Simulation summary

We ran r²SCAN on r²SCAN+rVV10 geometries on the reaction Si-O + H2 → Si-H + H-O of one molecule with one Si-O bond in glassy Si$_{2}$N$_{2}$O (at one 1.64 Å bond picked as typical, with the attacked Si bonded to 1 O and 3 N, and the leaving O to 2 Si at an angle of 157° to the bond) (remark: not checked against measurements; a learned potential made the glass) and found that its pre-reaction complex (PRC) formation energy from the free gas molecule and the empty glass host is 0.19 eV.

We ran LAK + Boltzmann transport with a constant mean free path on TaZn$_{2}$ in No. 194 (r2SCAN structure) (remark: not checked against measurements) and found that its transverse orbital magnetoresistance Δρ/ρ at Bλ = 100 T nm (averaged over three axes) is 1.3 %, its transverse orbital magnetoresistance Δρ/ρ at Bλ = 1000 T nm (averaged over three axes) is 51 %, its orbital magnetoresistance with field parallel to current (average of three axes, B times mean free path = 100 T nm) is 0.54 % and its orbital magnetoresistance with field parallel to current (average of three axes, B times mean free path = 1000 T nm) is 12 %.

When the band of the Si-As stretch of AsH2 bonded to Si (mixed with the motion of the slab's own bonds; one mode per cell) at the reacting site after the step AsH3(g) → AsH2* + H* (at the two atoms of one dimer (bare Si and bare Ge)) on silicon (001) (clean, 2x1 reconstruction) (2.4 nm² cell) is calculated with DFT (PBEsol) (remark: not checked against measurements; the product may have lower forms; less sure, as it couples to atoms that were held), the IR intensity per cell from the dynamic dipole normal to the surface is 1.2 km/mol.

When gaseous Mo(CO)2(NO) (name: dicarbonyl(nitrosyl)molybdenum) is calculated with CCSD(T)//ωB97X-D3(BJ) (remark: not checked against measurements; spin-contaminated; lacks the spin-orbit correction), the VEA is 1.43 eV.

When an isolated pair of neutral Sb and Ta atoms (lowest electronic state found, classical scattering by the repulsive part of the potential, by centre-of-mass energy) is calculated with scalar-relativistic r²SCAN (remark: not checked against measurements), the σ$_{MT}$(E = 100 eV) is 5.64 Å², the σ$_{MT}$(E = 300 eV) is 3.63 Å², the σ$_{MT}$(E = 1000 eV) is 2.07 Å² and the σ$_{MT}$(E = 3000 eV) is 1.17 Å².

When Ni(CH$_{3}$C(O)CHC(CH$_{2}$)O) adsorbed on Ni/Si-terminated NiSi(111) is calculated with rev-vdW-DF2, the internal Ni-O bond length of the adsorbate is 1.91 Å.

When the gas-phase dissociative ionization e⁻ + GaMe2(nPr) → GaMe(nPr)⁺ + CH3 + 2 e⁻ is calculated with ωB97M-V//ωB97X-D3(BJ) (remark: not checked against measurements), the 0 K thermochemical threshold energy is 8.96 eV.

When the electron-induced cleavage of a free YCl$_{3}$(AsH$_{3}$) molecule into neutral YCl$_{3}$, the AsH$_{3}$⁺ fragment ion and 2 outgoing electrons is calculated with r²SCAN-D4//ωB97X-D3(BJ) (remark: not checked against measurements), the 0 K thermochemical threshold energy is 10.43 eV.

We ran ωB97M-V//ωB97X-D3(BJ) on gaseous SbH2(tBu) (name: (tert-butyl)dihydridoantimony) (remark: not checked against measurements) and found that its vertical ionisation energy (VIE) is 8.66 eV and its adiabatic ionization energy (AIE) is 8.18 eV.

When the initial uptake of tricarbonyl(trimethylenemethane)ruthenium with no inhibitor on dimerized Si(100) (2×1) with one Si-H bond on every dimer atom vs. a-SiO$_{2}$ with [OH] = 4.1 nm⁻² (precursor at 10 Pa) is calculated with transition-state theory on rev-vdW-DF2//r²SCAN+rVV10 (no better than guessing on published processes) (remark: this method missed its lab check on sticking probabilities; first steps on ideal surfaces, not a film's selectivity; one patch of a glass that a learned potential made; the limits are for a further step that takes 1 s or no time; the reference surface relaxed to a lower form; the slab has a lower form; this approach missed its lab check on selectivity; uptake on H-terminated Si is rough), the lower-bound log10 uptake selectivity (rate on H-terminated Si over rate on SiO$_{2}$) at 250 °C is -6.9, the lower-bound log10 uptake selectivity (rate on H-terminated Si over rate on SiO$_{2}$) at 350 °C is -6.5, the log10 uptake rate ratio (H-terminated Si/SiO$_{2}$, 250 °C, upper bound) is -4.6 and the log10 uptake rate ratio (H-terminated Si/SiO$_{2}$, 350 °C, upper bound) is -1.4.

We ran HSE06-D3(BJ)//r²SCAN+rVV10 on the reaction [C4H9S]* + MoCl5 → Cl* + [C4H9S]MoCl4 at a full inhibitor layer of butanethiol (bound by BuSH + OH* → C4H9S* + H2O; 4.1 per nm²), less one molecule per cell, on a-MoO$_{3}$ surface (4.1 OH nm⁻²) representing the native oxide of molybdenum (1.46 nm² cell) (remark: not checked against measurements; one patch of a glass that a learned potential made; other bonds change too) and found that its net reaction energy with reactants and products at infinite separation is 0.60 eV.

When tetragonal P42/nmc Hf$_{0.25}$Zr$_{0.75}$O$_{2}$ with Ge substituting 3.12% of the cations (stress-free, one quasi-random Zr24Hf7GeO64 cell) is calculated with DFT (r2SCAN) (remark: not checked against measurements), the mean high-frequency relative permittivity is 4.97.

We ran DFT (r2SCAN) on F in an interstitial site of the (114) symmetric tilt grain boundary about [1$\bar{1}$0] in C11b MoSi$_{2}$ (one solute atom per 0.81 nm²) (remark: not checked against measurements) and found that its segregation energy for the energetically preferred site, interstitial solute in bulk MoSi$_{2}$ as reference (negative = stable segregation) is -3.43 eV.

We ran r²SCAN on r²SCAN+rVV10 geometries on one H2O molecule in fluorine-doped silicate glass (SiOF) with 7 at% F (Si$_{36}$F$_{8}$O$_{68}$ supercell) (remark: not checked against measurements; the glass is a bond-switching model) and found that its dissolution energy at the most favourable site (referenced to the free gas, negative for binding, 5-cell median) is -0.37 eV.

We ran RPBE on Nb$_\text{Rh}$ in fcc rhodium (remark: the same calculation in PBEsol missed its lab check) and found that its one third of the trace of the isotropic elastic dipole tensor, Tr(P)/3 (positive if the defect expands the lattice) is 5.1 eV.

We ran r²SCAN+rVV10 on Fe in place of Ti paired with a vacancy of O at the head-to-tail 90° domain wall on (101) in tetragonal PbTiO3 (charge +1, defect at (0.5, 0.5, 0.5) and (0, 0.5, 0.5) of the non-polar parent's cell, one defect per 89 Å² of wall) (remark: not checked against measurements; the periodic cell distorts the wall's potential step; uncorrected for its images' field, which can attract the wall; a lower bound) and found that its overall energy barrier for the domain wall to pass the defect, easier direction is 0.163 eV and its overall activation energy for the domain wall to cross the defect, harder direction is 0.302 eV.